Computed values

Crystal, Space group, Functional, Calculated bandgap [eV]
Al22Zn7O40, C2, DFT-HSE06, 5.78
La2SnS5, Pbam, DFT-HSE06, 0.57
GaY4Te3, I-43m, DFT-r2SCAN, 0.00
SnCd6Mg11Se6S12, P1, HSEsol, 1.98